DFT results

Formula; Space group; Case; measured; Method; Remark; Result
In2Al3P4Sb(010); Cm, #8; 4.1 Å thick film; -; hybrid DFT (HSE06); -; theoretical bandgap energy 2.6 eV
CsNiBr3(11-20); P63/mmc, #194; 11.1 Å thick film; -; r2SCAN+rVV10; -; net magnetic moment μ 0.4 μB/atom
corundum-type In2S3; -; Br-for-S substitution, 1/18 substitution; -; DFT-LDA; doubtful: it includes the strain energy of another functional's geometry; energy of substitution 0.0 eV
alpha-NbO2; I41/a, #88; neutral O-site vacancy (site 2 of 4), periodic cell with 48 atoms; undoped NbO2 (I41/a): band gap = 0.88 eV; HSE12s; -; "theoretical width of the largest electronic gap close to E_F 0.911 eV; theoretical occupied-unoccupied gap 0.911 eV"
Zr3Mn2Zn; P4/mmm; (110) surface, 6.8 Å film; -; SevenNet-l3i5 (machine-learned potential); -; surface energy 1.3 J/m2
OsRuFe2P4; Pm, #6; -; -; r2SCAN+rVV10; -; "average DOS within approximately ±0.4 eV of the Fermi level 0.373 states/eV per atom; spin polarization around the Fermi energy -7.99 %; largest single-site spin moment (m_max) 0.516 μ_B"
Ga2Si2O7(010); P21/c, #14; 4.7 Å thick film; -; hybrid DFT (HSE06); -; VBM depth below vacuum 8.6 eV
Ag2CdSiSe2Te2; Fmm2; (110) surface, 9.1 Å film; -; hybrid DFT (HSE06); -; "mean NN distance 2.471 Å; slab thickness d between the centres of the outermost atoms 9.833 Å; separation of the closest pair of atoms 2.234 Å"
Ta2Si(100); I4/mcm, #140; 6.1 Å thick film; -; PET-OMAD-S (machine-learned potential); -; surface energy 3.3 J/m2
Y2Cu2Ga; Immm, #71; -; -; DFT (r2SCAN); -; average DOS within approximately ±0.2 eV of the Fermi level 0.757 states/eV per atom
MgTi4N5; Immm, #71; -; -; hybrid DFT (HSE06); -; theoretical bandgap energy 0.0 eV
Li2ZrO3(010); Cmmm, #65; 19.0 Å thick film; -; rigid-ion Morse (force field); -; surface energy 0.7 J/m2
Co2PtNi2(110); I4/mmm, #139; 7.3 Å thick film; -; EAM (force field); -; surface energy 2.2 J/m2
Zn4As7P; P1, #1; -; -; DFT (PBEsol); -; volume 23 Å3/atom
LiAlP2S6; -; Te-for-P substitution in a sheet, 1/8 substitution; -; sX-LDA; doubtful; theoretical width of the largest electronic gap close to E_F 1.156 eV
BaScAu; P4/nmm; (100) surface, 14.5 Å film; -; hybrid DFT (HSE06); -; theoretical bandgap energy 0.0 eV
Ru2ZnAl3; P4/mmm; (101) surface, 11.7 Å film; -; hybrid DFT (HSE06); -; work function 3.8 eV
K2PbSSe(010); P21/m, #11; 10.8 Å thick film; -; optB88-vdW; -; VBM depth below vacuum 3.9 eV
HfNb2Ga2(100); P4/mbm, #127; 10.5 Å thick film; -; HISS; -; average DOS within approximately ±0.2 eV of the Fermi level 0.686 states/eV per atom
NbSe2; P63/mmc; Ge substituting for Se (site 2 of 2), 1 in 32; -; r2SCAN+D3(BJ); doubtful; energy of substitution 2.8 eV
ZrIrCuAl; F-43m, #216; -; -; DFT (r2SCAN); -; volume 16 Å3/atom
Sc2Mn3Zn4; Fmmm, #69; -; -; DFT-LDA; -; average DOS within approximately ±0.4 eV of the Fermi level 0.747 states/eV per atom
PtPdIn; C2/m, #12; -; -; r2SCAN+SOC; doubtful: it includes the strain energy of another functional's geometry; E_f -0.5 eV/atom
Nb2FePd; P4/mmm, #123; Ni-for-Fe substitution, with 25% nickel; -; DFT (PBEsol); -; average DOS within approximately ±0.4 eV of the Fermi level 0.956 states/eV per atom
Ge; P43212; Pb substituting for Ge (site 1 of 2), 1 in 48; -; hybrid DFT (HSE06); -; energy of substitution 0.9 eV
Sc4Cu3Ag3; Amm2, #38; -; -; DFT (r2SCAN); -; mean separation ⟨d⟩ between copper and its 14 closest neighbors 3.007 Å
ZrTiS2Se2; Cm; -; -; vdW-DF-C09; doubtful: the gap is so narrow that the bands may be crossed or inverted; theoretical bandgap energy 0.1 eV
MgNi4O8; R-3m, #166; Cl-for-O substitution (3-fold site), 1/16 substitution; -; DFT (r2SCAN); not the ground state; "M_tot per cell 5 μ_B; largest single-site spin moment (m_max) 1.670 μ_B"
LuTlPo2(11-20); R-3m, #166; 8.8 Å thick film; -; hybrid DFT (HSE06); -; CBM depth below vacuum 3.2 eV
Ba2MgCu3As4; P-4m2; neutral As vacancy (site 2 of 3), 30-atom cell; -; HSE12s; -; average DOS within approximately ±0.4 eV of the Fermi level 0.127 states/eV per atom
MgLa3Ce3Sn; P-4m2, #115; -; -; DFT (PBEsol); -; net magnetic moment μ 0.3 μB/atom
NbMoSi(10-10); P-62m, #189; 11.9 Å thick film; -; DFT (r2SCAN); -; surface energy 2.8 J/m2